DFT results

| Compound | Symmetry | Theory | Calculated electronic band gap [eV] |
|---|---|---|---|
| SiB₂O₅ | P2₁2₁2₁ | DFT-r2SCAN | 7.1 |